[MS-PBEl] Nb2Co2SiGe in P-4m2, +2.4% uniaxial strain along [001], other dimensions held (remark: doubtful): hole effective mass mh* harmonically averaged over directions = 0.596 m0
[GLLB-SC] monoclinic AsS2 in C2/m: hole effective mass mh* harmonically averaged over directions = 0.445 m0
[rVV10] C20H8N2S4 in P21, at 6 GPa: hole effective mass mh* harmonically averaged over directions = 1.279 m0
[TASK] orthorhombic SnO in Pmn21, -0.5% biaxial strain in the (100) plane: hole effective mass mh* harmonically averaged over directions = 0.736 m0
[HSE06+D3(BJ)] orthorhombic C6H6O7 in P212121 (remark: doubtful): hole effective mass mh* harmonically averaged over directions = 6.875 m0
[MS1] cubic Mg6TiO8 in Fm-3m, +2% uniaxial strain along [001], other dimensions held: hole effective mass mh* harmonically averaged over directions = 1.999 m0
[HLE16] trigonal HgMg7S6Se2 in P3m1: hole effective mass mh* harmonically averaged over directions = 0.772 m0
[rVV10] triclinic C2H6N10O2 in P-1, at 1.5 GPa (remark: doubtful: two programs disagree under rVV10): hole effective mass mh* harmonically averaged over directions = 2.994 m0
[GFN1-xTB (tight binding)] monoclinic ordered Ge0.125Si0.875 in Cm, -0.8% biaxial strain in the (010) plane: hole effective mass mh* harmonically averaged over directions = 0.293 m0, ΔE vs. the undeformed cell = 1.509 meV atom⁻¹, mean in-plane stress σ∥ (positive = tensile) = -1.359 GPa
[HSE06 hybrid DFT] monoclinic Na2CN2 in C2/m (remark: doubtful): hole effective mass mh* harmonically averaged over directions = 2.024 m0
[mBJ] monoclinic CdMnSe2 in Cm, +1.6% biaxial strain in the (001) plane, other dimensions held (remark: doubtful): hole effective mass mh* harmonically averaged over directions = 0.655 m0
[r2SCAN meta-GGA] tetragonal Na2UF8 in I4/mmm: hole effective mass mh* harmonically averaged over directions = 3.875 m0
[r2SCAN meta-GGA] HgMg2Zn2SeTe4 in Cm, -1% biaxial strain in the (010) plane: hole effective mass mh* harmonically averaged over directions = 0.272 m0, ΔE vs. the undeformed cell = 1.619 meV atom⁻¹, mean in-plane stress σ∥ (positive = tensile) = -0.820 GPa
[mBJ] monoclinic BaSiN2O8 in C2/m (remark: doubtful): hole effective mass mh* harmonically averaged over directions = 1.944 m0
[DFT-LDA] triclinic GeC2N2Se2 in P-1: hole effective mass mh* harmonically averaged over directions = 0.744 m0
[DFT (PBEsol)] monoclinic BaGe3Te4 in Pm, +1.5% biaxial strain in the (100) plane: hole effective mass mh* harmonically averaged over directions = 0.179 m0, ΔE vs. the undeformed cell = 2.660 meV atom⁻¹, mean in-plane stress σ∥ (positive = tensile) = 0.948 GPa